According to DFT-PBEsol, MgGa2SiN4 (space group I-42m, #121) has a static dielectric constant of 10. At the DFT-PBEsol level, Si2Se2SO (space group C2) shows a static dielectric constant of 8. According to DFT-PBEsol, Na3In2GaO6 (space group P-31m, #162) (ε_[0001] = +2%, uniaxial) has a static dielectric constant of 14. According to DFT-PBEsol, rubidium aluminate (RbAlO2) (space group I-42d, #122) has a static dielectric constant of 10. At the DFT-PBEsol level, ScYS3 (space group R3c, #161) shows a static dielectric constant of 20. At the DFT-r2SCAN level, Au3NbSe2Te2 (space group Cmm2) (on the lattice of Ag3NbSe2Te2) shows a static dielectric constant of 9. At the DFT-r2SCAN level, CsMg4Bi3 (space group P4/mmm, #123) (remark: doubtful) shows a static dielectric constant of 15. At the r²SCAN+D3(BJ) level, Li2InGaSe4 (space group I-4, #82) (ε_[001] = +3%, uniaxial) shows a static dielectric constant of 8. At the DFT-PBEsol level, GaAl2N3 (space group Imm2, #44) shows a static dielectric constant of 9. According to DFT-PBEsol, CaBiO3 (space group R3, #146) has a static dielectric constant of 18. At the DFT-PBEsol level, Fr2AgAsCl6 (space group Fm-3m) (+2.4% biaxial strain in the (001) plane, other dimensions held) shows a static dielectric constant of 25. At the DFT-r2SCAN level, ZnBeSe2 (space group I-42d) (+1.5% shear strain between [110] and [001]) shows a static dielectric constant of 9. At the DFT-PBEsol level, wurtzite cadmium telluride (+0.75% (11-20) biaxial strain) (remark: doubtful) shows a static dielectric constant of 12. Experiment gives unstrained CdTe (zincblende, F-43m) a static permittivity of 10.2 (300 K). According to DFT-PBEsol, Rb4SSe (space group P4/mmm, #123) has a static dielectric constant of 6. At the DFT-r2SCAN level, PbBi2SnO6 (space group R3, #146) shows a static dielectric constant of 43. At the DFT-PBEsol level, Sn3GeC4 (space group Amm2) (remark: doubtful) shows a static dielectric constant of 13. According to DFT-PBEsol, BaBiPO6 (space group P312, #149) has a static dielectric constant of 13. At the PBEsol+D3(BJ)-ATM level, strontium orthogermanate (Sr2GeO4) (space group I4/mmm, #139) (+2% (001) biaxial strain) shows a static dielectric constant of 20. According to DFT-r2SCAN, Sr2LaNbO6 (space group R-3, #148) has a static dielectric constant of 62. As measured, Sr(La0.5Nb0.5)O3 (alloy) has a static permittivity of 37 (ceramic, microwave frequency). According to DFT-PBEsol, BiAlO2S (space group P4mm, #99) has a static dielectric constant of 27. According to DFT-PBEsol, BaSrAl4O8 (space group P-31m) has a static dielectric constant of 12. At the DFT-r2SCAN level, RbAgC2 (space group P4/mmm, #123) shows a static dielectric constant of 6. According to DFT-r2SCAN, MoSnO4 (space group P213) (+3% biaxial strain in the (001) plane, other dimensions held) has a static dielectric constant of 16. According to DFT-PBEsol, CdBe2S2Se (space group Imm2, #44) (ε_[100] = +1.6%, uniaxial) has a static dielectric constant of 9. According to DFT-PBEsol, Li2TeS (space group Cm, #8) (remark: doubtful: it relaxed to a cell whose proportions differ from the given one's by over 8%) has a static dielectric constant of 18. According to DFT-r2SCAN, CsHO (space group Cmc21, #36) (+3% (001) biaxial strain) has a static dielectric constant of 13. At the DFT-r2SCAN level, Cu4ZrS4 (space group I-42m, #121) (-1.6% (110) biaxial strain) shows a static dielectric constant of 10. According to DFT-PBEsol, NaLi3ZrSe4 (space group P-43m, #215) has a static dielectric constant of 6. According to r²SCAN+D3(BJ), Rb2CaMgF6 (space group Fm-3m, #225) has a static dielectric constant of 7. At the DFT-r2SCAN level, MgCN2 (space group P63/mmc) (+6.75% shear strain between [1-100] and [0001]) shows a static dielectric constant of 8. According to DFT-r2SCAN, MgCdZn2S4 (space group R3m) (-2.4% uniaxial strain along [11-20]) has a static dielectric constant of 8. According to DFT-PBEsol, MgCdSeTe (space group R3m, #160) (remark: doubtful) has a static dielectric constant of 9.